Computed values

[r2SCAN+rVV10] clean In-adatom InN(0001)-(2×2) surface, neutral Sb atom on N's site, A = 1.30 nm² per surface cell: mean length of the Sb atom's bonds to the host (in the sixth atomic layer) = 2.76 Å